Simulation summary

Calculations on gas-phase TaOF2 fragmenting into TaF2 and atomic oxygen with PBE0-D3(BJ)//ωB97X-D3(BJ) (remark: not checked against measurements; a ground state's spin is unsure) yield a BDE at 0 K of 7.80 eV.
Calculations on the unimolecular gas-phase decomposition of Pt(C2H4)(CO)2 to Pt(C2H4)(CO) + CO with ωB97M-V//ωB97X-D3(BJ) (remark: not checked against measurements) yield a BDE at 0 K of 1.33 eV.
With PBE0-D3(BJ)//ωB97X-D3(BJ), we obtain for the gas-phase diatomic VCl dissociating to V + Cl (remark: not checked against measurements; a ground state's spin is unsure) a BDE at 0 K of 4.68 eV.
Calculations on the gas-phase fragmentation of B2H6 into two identical BH3 units with ωB97M-V//ωB97X-D3(BJ) (remark: not checked against measurements) yield a BDE at 0 K of 1.62 eV.
Calculations on the unimolecular gas-phase decomposition of RhH(PF3)4 to RhH(PF3)3 + PF3 with ωB97M-V//ωB97X-D3(BJ) (remark: not checked against measurements) yield a BDE at 0 K of 1.29 eV.
Calculations on the unimolecular gas-phase decomposition of BH2(NH3) to BH2 + NH3 with ωB97M-V//ωB97X-D3(BJ) (remark: not checked against measurements) yield a BDE at 0 K of 1.30 eV.
With CCSD(T)//ωB97X-D3(BJ), we obtain for the gas-phase diatomic BiBr dissociating to Bi + Br (remark: not checked against measurements) a BDE at 0 K of 2.47 eV.
With B2GP-PLYP-D3(BJ)//ωB97X-D3(BJ), we obtain for the unimolecular gas-phase decomposition of AsH(NH2) to AsH + NH2 (remark: not checked against measurements) a BDE at 0 K of 2.71 eV.